r2SCAN meta-GGA gives rhombohedral MoHfC (#160) a volume of 14.2 Å³/atom. SevenNet-0 (machine-learned potential) predicts that VSe (P63/mmc) (remark: not the ground state) has a formation enthalpy of -0.51 eV atom⁻¹.